Computed values

With r²SCAN, we obtain for famatinite Cu3SbS4 (I-42m) a root-mean-square Fermi velocity of 2.39 10⁵ m/s, a plasma frequency along a of 1.03 eV, a plasma frequency along b of 1.03 eV and a plasma frequency along c of 0.87 eV.
Calculations on BaCu₆P₂ (P4/mmm, no. 123) with r²SCAN yield a root-mean-square Fermi velocity of 6.61 10⁵ m/s, a plasma frequency along a of 4.78 eV, a plasma frequency along b of 4.78 eV and a plasma frequency along c of 3.75 eV.
Calculations on NaBaNb₂O₆ (P4/mmm, no. 123) with r²SCAN yield a root-mean-square Fermi velocity of 6.10 10⁵ m/s, a plasma frequency along a of 3.69 eV, a plasma frequency along b of 3.69 eV and a plasma frequency along c of 3.80 eV.
With r²SCAN, we obtain for Sc₂OsRh (Fm-3m, no. 225) a root-mean-square Fermi velocity of 7.93 10⁵ m/s, a plasma frequency along a of 6.87 eV, a plasma frequency along b of 6.87 eV and a plasma frequency along c of 6.87 eV.
With r²SCAN, we obtain for cubic perovskite SrNbO₃ (Pm-3m, no. 221) a root-mean-square Fermi velocity of 7.00 10⁵ m/s, a plasma frequency along a of 4.83 eV, a plasma frequency along b of 4.83 eV and a plasma frequency along c of 4.83 eV.
With r²SCAN, we obtain for Y₄RuIn₃ (Im-3m, no. 229) a root-mean-square Fermi velocity of 3.16 10⁵ m/s, a plasma frequency along a of 2.94 eV, a plasma frequency along b of 2.94 eV and a plasma frequency along c of 2.94 eV.
Calculations on Nb2B3 (Cmcm) with r²SCAN yield a root-mean-square Fermi velocity of 6.61 10⁵ m/s, a plasma frequency along a of 5.55 eV, a plasma frequency along b of 4.71 eV and a plasma frequency along c of 6.29 eV.
With r²SCAN, we obtain for ScHf₄N₄ (I4/m, no. 87) a root-mean-square Fermi velocity of 5.13 10⁵ m/s, a plasma frequency along a of 3.79 eV, a plasma frequency along b of 3.79 eV and a plasma frequency along c of 4.73 eV.
Calculations on Ag3GeS4 (I-42m) with r²SCAN yield a root-mean-square Fermi velocity of 1.99 10⁵ m/s, a plasma frequency along a of 2.25 eV, a plasma frequency along b of 2.25 eV and a plasma frequency along c of 2.05 eV.
Calculations on V₃Zn (Cmmm, no. 65) with r²SCAN yield a root-mean-square Fermi velocity of 3.55 10⁵ m/s, a plasma frequency along a of 5.37 eV, a plasma frequency along b of 5.01 eV and a plasma frequency along c of 3.33 eV.
Calculations on CaCu₄In (F-43m, no. 216) with r²SCAN yield a root-mean-square Fermi velocity of 5.77 10⁵ m/s, a plasma frequency along a of 5.12 eV, a plasma frequency along b of 5.12 eV and a plasma frequency along c of 5.12 eV.
With r²SCAN, we obtain for Ti₂ZnN MAX phase a root-mean-square Fermi velocity of 3.79 10⁵ m/s, a plasma frequency along a of 4.02 eV, a plasma frequency along b of 4.02 eV and a plasma frequency along c of 2.65 eV.